Simulation summary

Calculations on PbTl in P63/mmc with r²SCAN yield a volume of 30.6 Å³ per atom.
With r²SCAN, without spin-orbit coupling, over all directions, we obtain for indium pyrosilicate in C2/m a mean electron mass of 0.39 electron masses.
Calculations on Pd2MnSc in P4/mmm with r²SCAN yield an energy of formation of -0.70 eV per atom.
Calculations on HfWTe in P4/nmm with r²SCAN, intrinsic part, bands filled at 300 K yield a spin Hall conductivity in r2SCAN with the spin along its own flow of 299 ħ/e S/cm and a spin Hall conductivity in r2SCAN of -259 ħ/e S/cm.
Calculations on TaNb6Al in I4/mmm with r²SCAN yield a volume of 17.8 Å³ per atom.
With r²SCAN, we obtain for the (100) surface of NbNi in Fd-3m (no spin) a work function of 4.47 eV.
With r²SCAN, we obtain for CuHgCdInTe4 in I-4 a density of 6.35 g/cm³ and a cohesive energy of 2.48 eV/atom.
With r²SCAN+U+rVV10, we obtain for Mg3Si2O5Cl4 in P31m an energy of formation of -2.60 eV per atom.
Calculations on the (021) surface of TcNb5Hf2 in Pmm2 with r²SCAN yield a surface energy of 2.31 J/m².
Calculations on the (151) surface of Cu2Pt4SiB2S10 in P2221 with r²SCAN (remark: may be polar) yield a surface energy of 0.83 J/m².
Calculations on Sr6GeN2Se in Pmn21 (temperature: 300) with r²SCAN yield a lattice thermal conductivity in its best direction at 300 K by the Boltzmann equation in r2SCAN of 1.53 W/(m K), a mean lattice thermal conductivity with one isotope of each element at 300 K by the Boltzmann equation in r2SCAN of 1.41 W/(m K), a share of the heat-carrying phonons' scattering that is by four-phonon collisions at 300 K by the Boltzmann equation in r2SCAN of 10.9 %, a free path beyond which half of the heat is carried at 300 K by the Boltzmann equation in r2SCAN of 6.6 nm, a lattice thermal conductivity along a at 300 K by the Boltzmann equation in r2SCAN of 1.53 W/(m K) and a lattice thermal conductivity along b at 300 K by the Boltzmann equation in r2SCAN of 1.31 W/(m K).
Calculations on anti-bixbyite trimagnesium diphosphide with r²SCAN, of the electrons alone, at long wavelengths yield a birefringence of 0.000 and a refractive index of 2.531.
Calculations on TlAg4In3S8 in P-4m2 with r²SCAN+rVV10 yield a density of 5.25 g/cm³, an energy above competing phases of 25 meV/atom and a cohesive energy of 3.43 eV/atom.
Calculations on the (001) surface of Bi2Pb3Te6 in Fddd with r²SCAN+rVV10 yield a surface energy of 0.36 J/m².
Calculations on Be6Al6C3Se5S4 in P-4m2 with r²SCAN yield a shear modulus of 68 GPa and a Young's modulus of 166 GPa.
With r²SCAN, we obtain for Ti8C3N2 in C2/m an energy of formation of -1.18 eV per atom.